DFT results

compound, symmetry, case, theory, remark, specific surface energy [J m⁻²]
Fe3Pt4Ni2(100) surface, C2/m, 11.8-Å-thick slab, DFT (PBEsol), -, 2.41
BaScAuTe3(110) surface, P21/m, 11.5-Å-thick slab, DFT (r2SCAN), -, 0.37
TaSn2(101) surface, I4/mcm, 8.6-Å-thick slab, r²SCAN+SOC, -, 1.07
U2N2Te(101) surface, I4/mmm, 7.3-Å-thick slab, SevenNet-l3i5 (machine-learned potential), -, 0.97
Sr2MgBi2(110) surface, Cmc21, 14.1-Å-thick slab, hybrid DFT (HSE06), -, 0.73
Ti2NiAs(001) surface, P21/m, 13.1-Å-thick slab, DFT (r2SCAN), -, 1.97
Mo3Ge2Si4(001) surface, I4/mmm, 11.9-Å-thick slab, BEEF-vdW, doubtful: it includes the strain energy of another functional's geometry, 2.48
La3Al2Sn2(100) surface, Immm, 6.6-Å-thick slab, DFT (r2SCAN), -, 1.02
BaAgZn2(11-20) surface, R3m, 9.0-Å-thick slab, PET-OMAD-S (machine-learned potential), -, 0.64
CaAu2AgZn2(10-10) surface, P-3m1, 7.7-Å-thick slab, DFT (r2SCAN), -, 1.13
SrIrCuZn(11-20) surface, R3m, 10.7-Å-thick slab, DFT (PBEsol), -, 1.18
KCdBiCl6, P312, "(11-20) surface, 6.9 Å film", DFT (PBEsol), -, 0.17
Ag8As(100) surface, I4/mmm, 8.7-Å-thick slab, DFT (r2SCAN), -, 0.96
InAu2SbBi2(11-20) surface, R3m, 9.4-Å-thick slab, DFT (PBEsol), -, 0.55
FeTa2O6 (iron(II) tantalate), C2/m, "(010) surface, 3.8-Å-thick slab", MACE-MPA-0 (machine-learned potential), -, 0.69
Ga3NPSb(11-20) surface, P3m1, 3.7-Å-thick slab, DFT (LDA), doubtful: it includes the strain energy of another functional's geometry, 0.34
Mg2LaPt2(100) surface, I4/mmm, 8.1-Å-thick slab, N12, doubtful: it includes the strain energy of another functional's geometry, 1.19
ScHfAu4(110) surface, P4/mmm, 9.9-Å-thick slab, r²SCAN+D3(BJ), -, 1.66
La2Sb(001) surface, Pnma, 21.0-Å-thick slab, DFT (PBEsol), -, 0.93
SrZnGa, P63/mmc, "(11-20) surface, 4.5 Å film", DFT (r2SCAN), -, 0.85
Ba3AlN3(11-20) surface, P63/m, 8.0-Å-thick slab, DFT (PBEsol), -, 0.87
TaNbNi2Al4(010) surface, Cm, 7.5-Å-thick slab, DFT (r2SCAN), -, 1.94
Y5SiSe5(100) surface, C2/m, 12.1-Å-thick slab, r²SCAN+SOC, doubtful: it includes the strain energy of another functional's geometry, 1.25
InGaAl2N4, C2/m, "(010) surface, 6.0 Å film", DFT (PBEsol), -, 2.10